DFT results

r²SCAN+D3(BJ) gives the (100) surface of CaZn2AlSi [Imm2] (12.0 Å film) an electron work function of 4.0 eV.
HSE06 gives a film with its surfaces parallel to the (101̄0) planes of Sn₃Ni₂RhLa₃ (approximately 13 Å thick, indexed in the ordered unit cell, with Y on the outermost La sites) an electron work function of 3.2 eV.
vdW-DF2 predicts that a 2D sheet of RuS [P4/nmm, tetragonal] (1 layer thick) has an electron work function of 5.1 eV.
r2SCAN predicts that the (010) surface of PtNi5Al6 [Cmmm] (12.3 Å film) has an electron work function of 4.8 eV.
r2SCAN gives a (112̄0)-oriented surface of rhombohedral NiLaO₃ (film thickness 10.8 Å) an electron work function of 5.5 eV.
r2SCAN predicts that a (101)-oriented surface of Bi₂AuY [P4/nmm, tetragonal] (film thickness 8.3 Å) has an electron work function of 4.2 eV.
rev-vdW-DF2 gives a (100) film of SrScSn (about 7 Å thick (on the ordered crystal's own axes)) an electron work function of 3.4 eV.
LDA gives a (100)-oriented surface of VTi₂Si₂ [P4/mbm, tetragonal] (film thickness 12.9 Å) (remark: doubtful) an electron work function of 4.3 eV.
PBEsol predicts that a (101)-oriented surface of Al₄NiSc₂Ge₂ [I4/mmm, tetragonal] (film thickness 7.8 Å) has an electron work function of 4.2 eV.
vdW-DF3-opt2 predicts that a (111)-oriented surface of Sn₂Sc₆N [Fm3̄m, cubic] (film thickness 20.5 Å) has an electron work function of 4.0 eV.
HSE06 gives a (10-11) film of Nb6Ni7 (about 8 Å thick, with Ti for the outermost Nb) an electron work function of 4.1 eV.
HSE06 gives a film with its surfaces parallel to the (101) planes of Al₂CuSc₃ (~12 Å thick ({310} of the parent cubic lattice), outermost Al replaced by Ga) an electron work function of 3.6 eV.
r²SCAN+D3(BJ)-ATM gives a (110)-oriented surface of AuPdZr₄ [P4/mmm, tetragonal] (film thickness 9.3 Å) an electron work function of 3.7 eV.
rVV10 predicts that a 2D sheet of MoNbS₃Se [Pm, monoclinic] (4L) (remark: doubtful) has an electron work function of 5.9 eV.
PBEsol gives a (100)-oriented surface of PdF₄ [Fdd2, orthorhombic] (film thickness 6.9 Å) an electron work function of 8.7 eV.
HSE06 predicts that the (100) surface of Ru3CoAl4 [I4/mmm] (6.2 Å film) has an electron work function of 4.9 eV.
PBEsol predicts that the (001) surface of ZrTaO4 [P21/c] (5.3 Å film) has an electron work function of 4.2 eV.
HSE06 predicts that the (0001) surface of CoCu [R-3m] (16.4 Å film) has an electron work function of 4.6 eV.
HISS predicts that a (100)-oriented surface of B11 AuTi [P4/nmm, tetragonal] (film thickness 6.6 Å) has an electron work function of 3.7 eV.
optB88-vdW gives the (10-10) surface of Pd6Sb2P [P-62m] (6.0 Å film) an electron work function of 4.8 eV.
LDA gives a (010)-oriented surface of Sc₆As₅Se [C2/m, monoclinic] (film thickness 5.7 Å) an electron work function of 4.0 eV.
r2SCAN gives a (100)-oriented surface of Hf₃CSb [Cmcm, orthorhombic] (film thickness 7.0 Å) an electron work function of 3.3 eV.
HSE06 gives a (101̄0)-oriented surface of SnNi [P6₃/mmc, hexagonal] (film thickness 13.6 Å) an electron work function of 4.2 eV.
r²SCAN+D3(BJ) predicts that a 2D sheet of VHf₂S₃Se₃ [Cm, monoclinic] (1 layer thick) has an electron work function of 6.0 eV.